Simulation summary

orthorhombic HgMg$_{4}$SeTe$_{4}$ (space group No. 44); HSE06; polycrystalline shear modulus in the Voigt-Reuss-Hill approximation 14.19 GPa; Young's modulus (Voigt–Reuss–Hill average) 37.99 GPa; Poisson's ratio (Voigt–Reuss–Hill average) 0.338; longitudinal sound speed in the polycrystalline material 3.586 km/s; S-wave velocity of the polycrystalline material 1.773 km/s; elastic Debye temperature θ$_{D}$ 185.4 K
tetragonal PtCoFe$_{2}$ (space group No. 119); SevenNet-l3i5 (machine-learned potential); formation energy from the elements -0.18 eV atom⁻¹
orthorhombic Pt$_{3}$Fe$_{2}$ (space group No. 43), neutral Pt vacancy defect (site 2 of 2), cell size N$_{atoms}$ = 30; r2SCAN+rVV10; DOS within ~0.4 eV of E$_{F}$ 0.642 states/eV per atom; spin polarization near the Fermi level -50.25 %; net spin magnetisation per cell 45.91 μB; maximum local spin moment 3.429 μB
monoclinic MoK$_{2}$O$_{2}$S$_{2}$ (space group No. 15); PBEsol; calculated maximum bandgap in the neighbourhood of the Fermi energy 1.982 eV; calculated energy of the lowest unoccupied state relative to the highest occupied state 1.982 eV
triclinic Ge$_{5}$Si$_{5}$C$_{2}$ (space group No. 1), neutral Ge vacancy defect (site 1 of 5), 48-atom simulation cell, with respect to the elemental phases; SOGGA (remark: doubtful: it includes the strain energy of another functional's geometry); energy of formation -0.16 eV
trigonal MoZrCN (space group No. 143), neutral Mo-on-Zr antisite (3-fold site), 36-atom simulation cell, with respect to the elemental phases; r2SCAN; energy of formation 0.88 eV
trigonal TiTl$_{2}$LiCl$_{6}$ (10$\bar{1}$0) (space group No. 164), 17.8 Å slab; LDA; DOS within ~0.2 eV of E$_{F}$ 0.706 states/eV per atom; spin polarization near the Fermi level 99.98 %; maximum local spin moment 0.833 μB
La3AgAl3Ge2 (space group P31m), neutral Ge interstitial, 27-atom cell, from the pure elements; r2SCAN; energy of formation 0.66 eV
rhombohedral Ba$_{4}$SSe$_{3}$ (space group No. 166), neutral Se vacancy defect (site 2 of 2), cell size N$_{atoms}$ = 32; AM05 (remark: doubtful: the moment doesn't fit the electron count, so bands are partly filled on this k-mesh); net spin magnetisation per cell 1.335 μB; maximum local spin moment 0.016 μB
Ba3MgFe2O9 (space group P-3m1), neutral Fe vacancy, 30-atom cell; r2SCAN; average outward relaxation of the first-neighbor shell around the defect 0.357 angstrom; maximum host-atom displacement 0.420 angstrom
tetragonal SnZn$_{2}$GeAs$_{4}$ (100) (space group No. 82), 14.4 Å slab; PBEsol; surface energy σ 0.83 J m⁻²
monoclinic K$_{2}$HOBr (010) (space group No. 11), 4.2 Å slab; HSE06; calculated E$_{g}$ 4.68 eV